First-principles data

## rock-salt MgS (Fm-3m)
HSE06@PBE results
calculated smallest valence-to-conduction band gap at the same k-point: 4.744 eV

## CsMnI₃ (cesium manganese iodide) (P6₃/mmc, No. 194), +1% biaxial strain in the (0001) plane
MACE-MPA-0 (machine-learned potential) results
strain energy: 0.695 meV per atom
average in-plane normal stress (+ tensile, − compressive): 0.255 GPa

## InBAl₄N₆ (P3m1, No. 156)
DFT-PBEsol results
ΔEf: -0.98 eV atom⁻¹

## Mg₂AsCl (R3m, No. 160)
DFT-PBEsol results
a: 4.366 angstrom
c: 18.86 angstrom
mass density: 2.544 g/cc
average nearest-neighbor distance: 2.531 angstrom
shortest Cl nearest-neighbour distance: 2.658 angstrom
longest Cl bond length in the first coordination shell: 2.741 angstrom

## WMoC (Pnc2), +1% uniaxial strain along [100]
DFT-PBEsol results
volume per atom: 12.3 Å^3/atom

## fluorite-type SnO2 (Fm-3m)
DFT-PBEsol results
ΔEf: -1.49 eV atom⁻¹
lab value: SnO2 (P42/mnm): formation enthalpy -1.995 eV/atom (298 K)

## CuAl₅ (P4/mmm, No. 123)
DFT-r2SCAN results
mean density of states in a window of roughly ±0.2 eV centred on EF: 0.352 states/eV per atom

## SnSi2Ge3 (Cc), +0.75% biaxial strain in the (001) plane
DFT-PBE results
remark: doubtful: the gap is so narrow that the bands may be inverted
harmonic mean of the directional hole effective masses: 0.053 m0

## HgS (mercury sulfide) (Cmcm, No. 63)
PET-OMAD-S (machine-learned potential) results
remark: doubtful: it includes the strain energy of another functional's geometry
ΔEf: 0.03 eV atom⁻¹
lab value: HgS (phase not stated): formation enthalpy -58.2 kJ/mol (298 K)

## BiNbBr₈ (C2/m, No. 12)
HSE06@PBE results
calculated band gap Eg: 1.44 eV

## monoclinic zinc tungstate
rVV10 results
calculated band gap Eg: 2.81 eV

## Sc₃AlN₄ (P6̄m2, No. 187)
DFT (LDA) results
remark: doubtful: it includes the strain energy of another functional's geometry
ΔEf: -2.02 eV atom⁻¹

## TiTaNbN₃ (Imm2, No. 44)
LAK results
volume per atom: 10.6 Å^3/atom

## Gd₁₄Pb₃P₁₂ (R3, No. 146)
PBE+U results
maximum local spin moment: 7.080 μ_B

## GeBi₂Sb₂Te₇ (P3m1, No. 156), +1.5% biaxial strain in the (0001) plane
rev-vdW-DF2 results
a: 4.411 angstrom
c: 23.44 angstrom
mass density: 6.841 g/cc
average nearest-neighbor distance: 3.071 angstrom
shortest Bi nearest-neighbour distance: 3.088 angstrom
longest Bi bond length in the first coordination shell: 3.281 angstrom

## SnGe₄SeTe₄ (R3m, No. 160), +2.4% biaxial strain in the (0001) plane, other dimensions held
rVV10 results
remark: doubtful
harmonic mean of the directional hole effective masses: 0.325 m0

## Li₄NCl (R3̄m, No. 166), -3% biaxial strain in the (0001) plane
GW (G0W0 from PBE) results
calculated band gap Eg: 2.90 eV

## Cs₂HgF₄ (I4/mmm, No. 139), -1.5% biaxial strain in the (001) plane
PBE+D3(BJ) results
strain energy: 2.216 meV per atom
average in-plane normal stress (+ tensile, − compressive): -1.102 GPa

## Na₂Zn₂CSe (P4mm, No. 99)
DFT-PBEsol results
B0: 28 GPa

## In₄GaP₂As₃ (Imm2, No. 44), +3% biaxial strain in the (100) plane
MACE-MPA-0 (machine-learned potential) results
volume per atom: 28.3 Å^3/atom

## K₂ClBr (R3̄m, No. 166), +0.75% biaxial strain in the (0001) plane
DFT-PBEsol results
strain energy: 0.032 meV per atom
average in-plane normal stress (+ tensile, − compressive): 0.175 GPa

## Mn₂CoNiSb₂ (R3m, No. 160)
MACE-MPA-0 (machine-learned potential) results
remark: without LO-TO splitting
top zone-centre optical mode: 223 cm-1

## wurtzite ZnO (P63mc)
PBE+D3(BJ) results
softest optical mode frequency at q = 0 (negative if unstable): 87.26 cm-1

## PdGa₂Si₂ (P3̄m1, No. 164)
DFT (LDA) results
mass density: 5.963 g/cc
average nearest-neighbor distance: 2.457 angstrom
a: 3.632 angstrom
c: 7.363 angstrom
mean bond length between the Ga site and its 7 nearest neighbours: 2.652 angstrom

## ZnGeBr6, sheet
DFT-PBEsol results
E_vac − E_VBM: 6.98 eV

## Ti2PdZn (P4/mmm), -1% biaxial strain in the (001) plane
MACE-MPA-0 (machine-learned potential) results
remark: without LO-TO splitting
top zone-centre optical mode: 215 cm-1

## TaW₂MoS₈ (P6̄m2, No. 187)
GFN1-xTB (tight binding) results
volume per atom: 17.1 Å^3/atom

## VSnS₄ (P3m1, No. 156), -2.25% biaxial strain in the (0001) plane
PET-OMat-S+D3(BJ) (machine-learned potential) results
strain energy: 9.146 meV per atom
average in-plane normal stress (+ tensile, − compressive): -3.350 GPa

## 2H-copper gallium oxide (P6₃/mmc, No. 194)
DFT-PBE results
remark: doubtful
harmonic mean of the directional hole effective masses: 3.572 m0

## RhNiAl₂ (P4/mmm, No. 123), at 6 GPa
MACE-MPA-0 (machine-learned potential) results
remark: without LO-TO splitting
top zone-centre optical mode: 395 cm-1

## 2H-silicon carbide (P6₃mc, No. 186), -0.5% biaxial strain in the (0001) plane
DFT-PBE results
calculated smallest valence-to-conduction band gap at the same k-point: 4.006 eV
lab value: unstrained SiC (3C, F-43m): smallest direct gap 5.8 eV (X5v-X1c critical point transition, assigned with band calculation, reflectivity)

## Cu₂CdZnO₄ (P4/mmm, No. 123)
SevenNet-l3i5 (machine-learned potential) results
ΔEf: -0.68 eV atom⁻¹